AlNi2Ti2 in P4/mbm, copper-for-nickel substitution, site fraction 1/12 | r2SCAN | density of states within about 0.4 eV of the Fermi level 0.619 states/eV per atom
Ti6N in P-31m, neutral interstitial titanium, supercell of 28 atoms | HSE06 | density of states within about 0.4 eV of the Fermi level 0.522 states/eV per atom
Zr5Ge4 in P6_3/mcm, neutral vacant germanium site (8-fold site), supercell of 36 atoms | PBEsol | density of states within about 0.4 eV of the Fermi level 0.540 states/eV per atom
A15 AuTa3, sodium-for-gold substitution, site fraction 1/8 | PBEsol | density of states within about 0.4 eV of the Fermi level 1.085 states/eV per atom
Pt2Mo2Ti3Ta in I4mm | HSE06 | density of states within about 0.4 eV of the Fermi level 0.453 states/eV per atom | energy of mixing from Ti2MoPt and Ta2MoPt in the P4/mmm structure -24.78 meV/atom
CuPdV2 in P4/mmm | HSE06 | density of states within about 0.4 eV of the Fermi level 0.622 states/eV per atom
CrCu4Se4 in I-42m, molybdenum-for-chromium substitution, site fraction 1/4 | PBEsol | density of states within about 0.4 eV of the Fermi level 0.451 states/eV per atom | spin polarisation near the Fermi level 78.07 % | net spin moment of the cell 8 μB | largest spin moment on one atom 2.622 μB
Sc2C (discandium carbide) in P-3m1, lanthanum-for-scandium substitution, site fraction 1/18 | vdW-DF2 | density of states within about 0.4 eV of the Fermi level 0.909 states/eV per atom
Ga3RuTb in Pm-3m, copper-for-ruthenium substitution, site fraction 1/6 | PBEsol | density of states within about 0.4 eV of the Fermi level 1.245 states/eV per atom | spin polarisation near the Fermi level -68.40 % | net spin moment of the cell 35.15 μB | largest spin moment on one atom 5.882 μB
Nb3Ta2C2N3 in P3m1, neutral vacant niobium site (site 2 of 3), supercell of 40 atoms | r2SCAN | density of states within about 0.4 eV of the Fermi level 0.386 states/eV per atom
RhPO5 in C2/c | r2SCAN-L | density of states within about 0.4 eV of the Fermi level 0.557 states/eV per atom | largest spin moment on one atom 0.007 μB
FeNbB4 in P6/mmm | HSEsol | density of states within about 0.4 eV of the Fermi level 0.232 states/eV per atom